Calculated properties

Compound; Space group; Functional; ρ_calc [g cm⁻³]; E_coh per atom [eV atom⁻¹]
Sr(BF4)2; Fm-3m; r2SCAN+rVV10; 2.41; 5.45